Computed values

Li5Nb5W3O24 in R3, #146 by DFT-r2SCAN → atomic volume 11.3 Å^3/atom
Ba3In2As4 in C2/c, #15 by r2SCAN+rVV10 → maximum eigenvalue of the hole effective-mass tensor 1.31 mₑ, splitting between the top two valence bands at the VBM 0.31 eV, minimum CB to CB+1 separation ΔE_min around the CBM 0.16 eV, minimum splitting between the top two valence bands near the VBM 0.24 eV, energy of the lowest opposite-spin conduction state above the conduction band minimum 0.00 eV, magnitude of the exchange splitting of the valence band edge 0.00 eV
filled skutterudite LaOs4P12, element: La by PBEsol, harmonic → La RMS thermal displacement per Cartesian direction at 298 K from PBEsol 0.084 angstrom
Cu3Te2S in Amm2, #38 by DFT-PBEsol → net magnetic moment μ 0.00 μ_B/atom
NaCaSb in P-62m by DFT-HSE06 → calculated energy band gap 1.51 eV
LaPS in Pnma by r2SCAN+rVV10 (remark: without LO-TO splitting) → highest optical phonon frequency at Γ 441 1/cm
Ti3H5Se8 in P-1 by r2SCAN+D4 → formation energy -0.68 eV atom⁻¹
CaLaNSe in R3m, #160 by DFT-r2SCAN → calculated minimum direct band gap 2.28 eV
CoAsS in Pca21, #29 by DFT-r2SCAN → formation energy -0.47 eV atom⁻¹
ScMoTcOs in F-43m by DFT-r2SCAN → formation energy -0.27 eV atom⁻¹
Y2H3 in P42/mcm by DFT-r2SCAN → formation energy -0.69 eV atom⁻¹
PaS in Fm-3m, #225 by DFT-r2SCAN → formation energy -1.73 eV atom⁻¹